tetragonal ZrCuLi2NaSe4 (P-42m, no. 111) was studied in GGA-PBE (remark: doubtful), where its hole eff. mass (directional harmonic avg.) equals 1.845 mₑ.
Within DFT-LDA, ScGa3O6 (R3) is found to have a hole eff. mass (directional harmonic avg.) of 1.899 mₑ.